First-principles data

| crystal | space group | case | theory | remark | net spin moment [Bohr magnetons per atom] | lab value |
|---|---|---|---|---|---|---|
| Ti3MnFe2 | P4/mmm, #123 | - | r²SCAN+SOC | - | 0.10 | - |
| Pt7Ni | Fm-3m, #225 | - | DFT (LDA) | doubtful | 0.19 | - |
| VFeRhPt | Pmmm, #47 | +1% [001] uniaxial strain, lateral dimensions fixed | DFT-r2SCAN | doubtful | 0.42 | - |
| RhNi3 | I4/mmm | - | DFT-PBEsol | - | 0.67 | - |
| Co2FeSi | Fm-3m, #225 | under uniaxial strain of -1.2% in the [001] direction | DFT-r2SCAN | - | 1.49 | unstrained Co2FeSi (Fm-3m): saturation moment per atom 1.49 μB (at 4.2 or 5 K) |
| PdNi2Al | P4/mmm, #123 | under uniaxial strain of -1% in the [001] direction | DFT-PBEsol | - | 0.16 | - |
| AlCo3Pt2 | P2/m, #10 | lattice fixed to that of FeCo3Pt2 | DFT-PBEsol | - | 0.67 | - |
| CuSnF6 | P-1 | -4.5% uniaxial strain along [010] | PBEsol+D3(BJ) | - | 0.12 | - |
| TaVIr2O8 | Immm, #71 | - | HISS | - | 0.00 | - |
| La2MnO4 | I4/mmm | - | DFT-r2SCAN | not the ground state | 0.65 | - |
| CuNiO2 | C2/m, #12 | +1% biaxial strain parallel to (001), zero out-of-plane strain | r²SCAN+SOC | doubtful | 0.25 | - |
| Cu2MnSiS3Te | Cm | - | DFT (LDA) | not the ground state | 0.62 | - |
| Sc2CoIn | Cmmm, #65 | - | DFT-PBEsol | - | 0.10 | - |
| LaNiO2 | P4/mmm | -2% biaxial strain in the (100) plane | WC | - | 0.00 | - |
| Sn3VS7Te | P3m1, #156 | lattice fixed to that of Sn3ZrS7Te | BEEF-vdW | doubtful: it relaxed to a cell whose proportions differ from the given one's by over 8% | 0.10 | - |
| VNi2Zn | P4/mmm, #123 | lattice fixed to that of VRu2Zn | SCAN+rVV10 | - | 0.64 | - |